Simulation summary

| crystal | space group | case | functional | remark | result |
|---|---|---|---|---|---|
| Zn7P10 | #43 | vacancy on the phosphorus sublattice (V_P), Wyckoff site 16b, x = 0.04, y = 0.44, z = 0.86 | DD-RSH-CAM | further charges may be stable | (1+/1−) level relative to the valence band maximum 1.04 eV; (1+/1−) level's depth below the conduction band minimum 1.03 eV |
| RTP (RbTiO(PO4)) | - | chlorine replacing oxygen (Cl_O), Wyckoff position 4a (0.22, 0.55, 0.68) | r2SCAN with HSE06 band edges | - | FWHM at 300 K of the luminescence from hole capture by a centre of charge 0 0.69 eV |
| stibnite Sb2S3 | Pnma | (201) surface, ending in S over 2 Sb | r2SCAN+rVV10 | - | lowest empty surface level below the bottom of the conduction band 0.15 eV; directionally averaged tensile surface stress 0.2 N/m |
| (30-1) Cd2OS surface | #8 | terminated by 2 Cd, with CdO2S2 beneath, from the bulk band edges | HSE06 | - | ionization potential 6.22 eV |